DFT results

Calculations on Rb2LiGaBi2 (Ibam) with r2SCAN+rVV10 yield an effective electron mass in the c direction of 0.41 m₀, an effective mass of electrons along the crystallographic a axis of 0.57 m₀ and a m_e*[010] of 19 m₀.